Calculated properties

Compound & System & Theory & Remark & Result \\
\hline
diffusion of the pair of substitutional Cl and a vacancy on N sites along the Σ7 (21-30) twin boundary in WC-type TaN & - & r2SCAN & not checked against measurements; not relaxed in its magnetic state & migration barrier in the easiest direction minus the bulk's -0.36 eV; migration barrier in the easiest direction minus the bulk's, plus the segregation energy -5.77 eV \\
pristine TiN(100) surface & etch step XeF2(g) → 2 F (each on 1 Ti) + Xe (near the surface, with no covalent bond to it) (XeF2 breaking its Xe-F bond), cell area 1.16 nm² & rev-vdW-DF2//r²SCAN+rVV10 & not checked against measurements & reaction energy (from the separated reactants to the product) -7.34 eV \\